Computed values

crystal  space group  system  theory  remark  result  expt.
Pt$_2$Au(100)  I4/mmm  8.4-Å-thick slab  HSE06  -  theoretical E$_g$ 0.0 eV  -
ordered Mg$_{0.25}$Cd$_{0.75}$S$_{0.5}$Se$_{0.5}$  R3m  $\mathrm{V_{Mg}}^{0}$, 32-atom cell, chemical potentials of the pure elements  r2SCAN  -  E$_f$ 5.8 eV  -
Sr$_2$CdO$_3$  Immm  -  DD-RSH-CAM  -  theoretical widest gap in the density of states around E$_F$ 4.400 eV; theoretical E$_{LUMO}$ − E$_{HOMO}$ 4.400 eV  -
Hg$_3$ZrSe$_2$Br$_6$  P2$_1$/c  $\mathrm{Al_{Hg}}$ (site 1 of 2), 16.7% Al doping  r2SCAN  -  net spin magnetisation per cell 1 μB; maximum local spin moment 0.634 μB  -
Ti2AlC MAX phase  P63/mmc  Mn substituting for Al, 25% Mn  N12  -  N(E) within ~0.4 eV of E$_F$ 0.539 states/eV per atom; spin polarization around the Fermi energy -4.57 %; net spin magnetisation per cell 2.428 μB; maximum local spin moment 2.757 μB  -
Ti$_6$PdAu  Pm$\bar{3}$  $\mathrm{Cu_{Pd}}$, 1 out of 4  PET-OMat-S (machine-learned potential)  -  substitution energy E$_{sub}$ 1.2 eV  -
CaGa$_4$O$_7$  C2/c  -  r2SCAN  -  formation energy -2.3 eV per atom  -
Y$_3$ScIr$_4$  P4/mmm  -  PBEsol  -  theoretical E$_g$ 0.0 eV  -
Hf$_2$CrN$_3$(001)  I4/mmm  13.1-Å-thick slab  HSE06  -  theoretical E$_g$ 0.0 eV  -
tetragonal strontium hafnate  I4/mcm  $\mathrm{Pt_{Hf}}$, 25% Pt doping  DD-PBE0  -  theoretical widest gap in the density of states around E$_F$ 4.371 eV; theoretical E$_{LUMO}$ − E$_{HOMO}$ 4.371 eV  undoped SrHfO3 (cubic perovskite, Pm-3m): band gap = 6.1 eV
CoAg4Al3  R3m  -  r2SCAN  -  N(E) within ~0.4 eV of E$_F$ 0.363 states/eV per atom; spin polarization around the Fermi energy -20.80 %; maximum local spin moment 1.076 μB  -
Rb2PdBr4Cl2  I4/mmm  (101) surface, 5.9 Å film  sX-LDA  -  ionisation energy 7.0 eV  -
MgZrPd$_2$(110)  P4/mmm  9.1-Å-thick slab  HSE06  -  work function Φ 3.9 eV  -
L21 Ni$_2$CuSb  -  $\mathrm{V_{Ni}}^{0}$, 32-atom cell, chemical potentials of the pure elements  r2SCAN  -  E$_f$ -0.1 eV  -
ordered Hf$_{0.5}$Ti$_{0.5}$MoN$_2$(010)  C2/m  5.8-Å-thick slab  HSE06  doubtful: it includes the strain energy of another functional's geometry  E$_{surf}$ 2.0 J/m²  -
Mg$_2$Ir$_2$Si  P4/mbm  -  MACE-MPA-0 (machine-learned potential)  -  C$_{44}$ 37.70 GPa; Voigt-Reuss-Hill Poisson ratio ν$_{VRH}$ 0.386  -